We ran r²SCAN+D3(BJ) on AuAgS (No. 1) (P1-ordered, unlike-pair fraction 62%) (remark: doubtful: the cells may differ in a second way, such as a distortion that only some of them made, so their differences needn't come from the stated change) and found that its total energy with respect to the P21/m-ordered phase is -16.91 meV atom⁻¹.